According to HSE06, interstitial H in baddeleyite-type hafnium(IV) oxide (charge -1) has a H–Hf distance (3rd nearest Hf atom) of 2.45 Å and a spring constant for stretching between hydrogen and the 3rd closest hafnium atom of -1.5 eV/Å².